When V_O–Ca_Al in α-aluminium oxide (R3̄c) (in its lowest form at each charge) is calculated with HSE06 (remark: not checked against measurements), the relaxation volume (charge +1, Fermi level at the valence band top) is 9.6 Å³, the relaxation volume (charge +1, Fermi level at the conduction band bottom) is 17.8 Å³, the slope of the formation energy with tensile biaxial strain in the (001) plane (charge +1, Fermi level at the valence band top) is -216 meV/%, the slope of the formation energy with tensile strain under uniaxial stress along [100] (charge +1, Fermi level at the valence band top, minimum over orientations) is -116 meV/% and the slope of the formation energy with tensile strain under uniaxial stress along [100] (charge +1, Fermi level at the valence band top, maximum over orientations) is -15 meV/%.

We ran DD-r2SCAN on S on O's site next to a vacancy of Si in α-quartz SiO2 (P3221) (in its lowest form at each charge) (remark: depends on the cell's size; not checked against measurements) and found that its relaxation volume (charge -2, Fermi level at the valence band top) is -0.1 Å³, its relaxation volume (charge -2, Fermi level at the conduction band bottom) is -41.4 Å³, its slope of the formation energy with tensile biaxial strain in the (001) plane (charge -2, Fermi level at the valence band top) is -43 meV/%, its slope of the formation energy with tensile strain under uniaxial stress along [100] (charge -2, Fermi level at the valence band top, minimum over orientations) is -49 meV/% and its slope of the formation energy with tensile strain under uniaxial stress along [100] (charge -2, Fermi level at the valence band top, maximum over orientations) is 0 meV/%.

When Ge_La–Ge_La in hexagonal lanthanum(III) oxide (P3̄m1) (in its lowest form at each charge) is calculated with HSE06 (remark: not checked against measurements), the relaxation volume (charge -2, Fermi level at the valence band top) is 12.8 Å³, the relaxation volume (charge -2, Fermi level at the conduction band bottom) is 11.1 Å³, the slope of the formation energy with tensile biaxial strain in the (001) plane (charge -2, Fermi level at the valence band top) is -83 meV/%, the slope of the formation energy with tensile strain under uniaxial stress along [100] (charge -2, Fermi level at the valence band top, minimum over orientations) is -76 meV/% and the slope of the formation energy with tensile strain under uniaxial stress along [100] (charge -2, Fermi level at the valence band top, maximum over orientations) is 45 meV/%.

We ran PBEsol on interstitial W in ZrSiO4 (I41/amd) (in the lowest form on its migration path) (remark: not checked against measurements) and found that its relaxation volume (charge +2, Fermi level at the valence band top) is 12.9 Å³ and its relaxation volume (charge +2, Fermi level at the conduction band bottom) is 21.2 Å³.

We ran DD-r2SCAN on Y_Hf–F_O in ferroelectric orthorhombic hafnium dioxide (in its lowest form at each charge) (remark: not checked against measurements) and found that its relaxation volume (charge +1, Fermi level at the valence band top) is 7.3 Å³ and its relaxation volume (charge +1, Fermi level at the conduction band bottom) is 9.1 Å³.

We ran r2SCAN on V_N–Ti_Si in β-silicon nitride (in its lowest form at each charge) (remark: not checked against measurements) and found that its relaxation volume (charge -1, Fermi level at the valence band top) is 3.6 Å³, its relaxation volume (charge -1, Fermi level at the conduction band bottom) is 1.3 Å³, its slope of the formation energy with tensile biaxial strain in the (001) plane (charge -1, Fermi level at the valence band top) is -80 meV/%, its slope of the formation energy with tensile strain under uniaxial stress along [100] (charge -1, Fermi level at the valence band top, minimum over orientations) is -91 meV/% and its slope of the formation energy with tensile strain under uniaxial stress along [100] (charge -1, Fermi level at the valence band top, maximum over orientations) is 20 meV/%.

When Si on Al's site next to interstitial H in rhombohedral LaAlO3 (R-3c) (in its lowest form at each charge) is calculated with DD-r2SCAN (remark: rough, as the host's stress is far from linear; not checked against measurements), the relaxation volume (charge 0) is 3.4 Å³, the slope of the formation energy with tensile biaxial strain in the (001) plane (charge 0) is -114 meV/%, the slope of the formation energy with tensile strain under uniaxial stress along [100] (charge 0, minimum over orientations) is -216 meV/% and the slope of the formation energy with tensile strain under uniaxial stress along [100] (charge 0, maximum over orientations) is 93 meV/%.

We ran DD-r2SCAN on Li on Mg's site next to Na on Mg's site in MgO (Fm-3m) (in its lowest form at each charge) (remark: the pair may not be bound; not checked against measurements) and found that its relaxation volume (charge -2, Fermi level at the valence band top) is 7.3 Å³, its relaxation volume (charge -2, Fermi level at the conduction band bottom) is -13.5 Å³, its slope of the formation energy with tensile biaxial strain in the (001) plane (charge -2, Fermi level at the valence band top, minimum over orientations) is -121 meV/%, its slope of the formation energy with tensile biaxial strain in the (001) plane (charge -2, Fermi level at the valence band top, maximum over orientations) is -112 meV/%, its slope of the formation energy with tensile strain under uniaxial stress along [110] (charge -2, Fermi level at the valence band top, minimum over orientations) is -61 meV/% and its slope of the formation energy with tensile strain under uniaxial stress along [110] (charge -2, Fermi level at the valence band top, maximum over orientations) is -52 meV/%.

When Zr on In's site next to interstitial O in bixbyite In2O3 (Ia-3) (in its lowest form at each charge) is calculated with DD-r2SCAN (remark: the pair may not be bound; not checked against measurements), the relaxation volume (charge +2, Fermi level at the valence band top) is 10.2 Å³ and the relaxation volume (charge +2, Fermi level at the conduction band bottom) is 21.5 Å³.

We ran r2SCAN on B on Si's site next to N on C's site in 4H-SiC (P63mc) (in its lowest form at each charge) (remark: not checked against measurements) and found that its relaxation volume (charge 0) is -7.0 Å³, its slope of the formation energy with tensile biaxial strain in the (001) plane (charge 0) is 296 meV/% and its slope of the formation energy with tensile strain under uniaxial stress along [100] (charge 0) is 119 meV/%.

We ran r2SCAN on N_O–N_O in cuprite (dicopper oxide) (in its lowest form at each charge) (remark: the spin is unsure; not checked against measurements) and found that its relaxation volume (charge 0) is -2.6 Å³.

We ran DD-r2SCAN on the point defect Hg_Sn in rutile stannic oxide (P4₂/mnm) (in its lowest form at each charge) (remark: not checked against measurements) and found that its relaxation volume (charge -1, Fermi level at the valence band top) is 7.3 Å³ and its relaxation volume (charge -1, Fermi level at the conduction band bottom) is -1.3 Å³.